Computed values

We ran r2SCAN on the (111) facet of ordered Mg<sub>0.5</sub>Zn<sub>0.5</sub> (space group Pmma, No. 51) and found that its work function is 3.88 eV. When the (10-10) facet of wurtzite AlAs is calculated with r2SCAN (remark: on (10−10), next to Al and As), the barrier to splitting gaseous H2 in r2SCAN is 0.812 eV, the transition-state energy for splitting H2 in r2SCAN is 0.81 eV and the energy of H2's fragments side by side in r2SCAN is -0.42 eV. When the (103) facet of V<sub>5</sub>GaC<sub>2</sub> (space group Immm, No. 71) is calculated with r2SCAN, the surface energy is 2.57 J/m2. We ran r2SCAN on LuIr<sub>2</sub> (space group Fd-3m, No. 227) and found that its shear modulus is 101 GPa and its Young's modulus is 264 GPa. We ran HSE06 on Ba<sub>2</sub>MnO<sub>3</sub> (space group C2/c, No. 15) and found that its largest atomic moment is 3.87 μB, its magnetisation is 0.00 T and its lead of parallel spins over the best other order is -88 meV per magnetic atom. We ran the study of doping limits (r2SCAN, against HSE06's band edges) on ErMoO4Cl (space group C2/m) and found that its n-type doping limit below the conduction-band bottom is 0.00 eV and its p-type doping limit above the valence-band top is 0.86 eV. We ran r2SCAN on the (100) facet of SmLuO<sub>3</sub> (space group Pnma, No. 62) (remark: 4f levels left out) and found that its ionization energy is 5.58 eV. We ran r2SCAN on Ta<sub>4</sub>Nb<sub>2</sub>C<sub>5</sub> (space group C2/m, No. 12) and found that its volume is 12.0 Å³/atom. When TlPm<sub>4</sub>Te<sub>3</sub> (space group Cmmm, No. 65) is calculated with r2SCAN+rVV10, the density is 7.71 g/cm³, the energy above competing phases is 14 meV/atom and the states at Fermi level is 0.40 per eV per atom. When Li4Ag3 (space group Immm) is calculated with r2SCAN, the bulk modulus is 39 GPa. We ran r2SCAN+rVV10 on IrGa15Si8Te8 (space group C2) and found that its density is 5.12 g/cm³, its energy above competing phases is 123 meV/atom, its cohesive energy is 3.63 eV/atom and its states at Fermi level is 0.11 per eV per atom. We ran RPBE on the (110) facet of θ-CuAl<sub>2</sub> (space group I4/mcm, No. 140) and found that its adsorption energy of N by RPBE is -0.58 eV. When Cd<sub>16</sub>Zn<sub>7</sub>SnSe<sub>16</sub>S<sub>8</sub> (space group P1, No. 1) (spin-paired calculation) is calculated with HSEsol, the theoretical band gap is 1.23 eV. When Ca2Sb2O7 (space group Fd-3m) is calculated with r2SCAN, the energy of formation is -2.33 eV/atom. We ran r2SCAN on L21 Fe<sub>2</sub>VSi and found that its shear modulus is 132 GPa and its Young's modulus is 326 GPa. When Ta5Rh (space group Cmmm) is calculated with r2SCAN, the net moment is 0.00 μB/atom.